Simulation summary

Crystal  Case  Theory  Remark  EB(Ga 2p3/2) − EB(substrate Ga 2p3/2) [eV]
bare GaN (10-10) substrate  surface Ga atom (bonded to 3 N, and to C of the adsorbate; 0.1 Å above the adsorbate-free surface's top heavy atom) beside intact adsorbed AlEt3, surface concentration Γ = 1.01 nm⁻²  PBEsol ΔSCF on r²SCAN+rVV10 geometries  its lab check passed, but had no case like this; at best metastable, as a reacted form is lower  0.14
bare GaAs (110) substrate  surface Ga atom (bonded to 3 As, and to N of the adsorbate; 0.2 Å below the adsorbate-free surface's top heavy atom) beside intact adsorbed SiMe3(NHSiMe3), surface concentration Γ = 0.74 nm⁻²  HSE06 ΔSCF on r²SCAN+rVV10 geometries  its lab check passed, but had no case like this  0.21
pristine β-Ga2O3(010)  surface Ga atom (bonded to 3 O, and to Cl of the adsorbate; 0.1 Å above the adsorbate-free surface's top heavy atom; Ga-O 1.81 to 1.91 Å, Ga-adsorbate Cl 2.22 Å) beside reacted ZrCl4 (split into Cl3Zr (on Ga and O) and Cl (on Ga)), surface concentration Γ = 0.73 nm⁻²  HSE06 ΔSCF on r²SCAN+rVV10 geometries  its lab check passed, but had no case like this; the surface is metastable, as it has a lower form; other products may be lower  0.67